| Formula | Case | Theory | Remark | Result |
|---|---|---|---|---|
| BHCl on the (110) surface of tungsten | - | optB88-vdW//rev-vdW-DF2 | the same calculation in rev-vdW-DF2 missed its lab check | formation energy relative to BH3(g), HCl(g) and H2(g) -2.99 eV |
| atomic oxygen adsorbed on ruthenium (0001) with oxygen preadsorbed at 13.8 atoms/nm² | 1.02 nm² cell | r²SCAN+rVV10//rev-vdW-DF2 | the same calculation in rev-vdW-DF2 missed its lab check on clean surfaces | formation energy (reference species: H2O(g), H2(g)) 0.98 eV; E_ads − E_ads(clean surface), positive if weaker 1.70 eV |